BiPd3Sr2 (No. 166); r2SCAN; formation energy: -0.6 eV/atom
TaAgBaS4 (No. 11); r²SCAN+rVV10; formation energy: -1.3 eV/atom
ZrHo3Li3S8 (No. 166); r2SCAN; formation energy: -2.1 eV/atom
Rh3RuNi3 (No. 176); r2SCAN; formation energy: 0.1 eV/atom
SnGa4Zn2 (No. 12); r2SCAN; formation energy: 0.1 eV/atom
C10H18P2Pb (C2/c); r²SCAN+rVV10; formation energy: -0.1 eV/atom
HfTh2Sr3P6 (No. 12); r²SCAN+rVV10; formation energy: -1.5 eV/atom
Gd6AmO12 (R-3); r2SCAN; formation energy: -3.5 eV/atom
SnAuSc4O (No. 63); r2SCAN; formation energy: -1.4 eV/atom
ordered SrIn1.5Ga2Al0.5 (No. 115); r2SCAN; formation energy: -0.4 eV/atom
Ag2PoI4 (No. 87); r²SCAN+rVV10; formation energy: -0.2 eV/atom
K3TaPoSe3 (R3m); r²SCAN+rVV10; formation energy: -1.1 eV/atom
Pt2Rh4V (No. 12); r2SCAN; formation energy: -0.3 eV/atom
Ga4Pt2YCa (No. 38); r2SCAN; formation energy: -0.9 eV/atom
C3H7NO (No. 2); r²SCAN+rVV10; formation energy: -0.3 eV/atom
Co2Fe5 (No. 12); r2SCAN; formation energy: -0.1 eV/atom
Ga3RhScY2Si2 (No. 38); r2SCAN; formation energy: -0.8 eV/atom
Sc3Te4 (No. 65); r²SCAN+rVV10; formation energy: -1.4 eV/atom
TaNiB3 (Cmcm); r2SCAN; formation energy: -0.5 eV/atom
C17H11BCl2F2N2O2 (No. 2); r²SCAN+rVV10; formation energy: -0.4 eV/atom
Sr2Pt3Au4 (Fmmm); r2SCAN; formation energy: -0.6 eV/atom
AlAuTi4N2 (No. 187); r2SCAN; formation energy: -1.3 eV/atom
MoNb2Te6 (No. 12); r²SCAN+rVV10; formation energy: -0.4 eV/atom
Zn8AuCu4 (No. 139); r2SCAN; formation energy: -0.1 eV/atom